When TlGaSeTe in P4/mbm is calculated with DFT (PBEsol), the direction-averaged hole mass m_h (harmonic mean) is 0.435 m₀ and the energy relative to the ordered Fmmm structure is -4.371 meV atom⁻¹.
When Mo1 N3 Ti2 in P-3m1, #164 (at 5 GPa) is calculated with DFT (PBEsol), the volumetric change is -1.489 %.
When Co2 Fe2 Mn1 Ni7 in Pmmm, #47 is calculated with DFT (PBEsol), the calculated electronic band gap is 0.00 eV.
We ran DFT (PBE) on Al1 Ga1 P2 in P-4m2, #115 (+1% biaxial strain in the (001) plane) (remark: without LO-TO splitting) and found that its maximum zone-center phonon frequency (no LO-TO splitting) is 419 cm-1.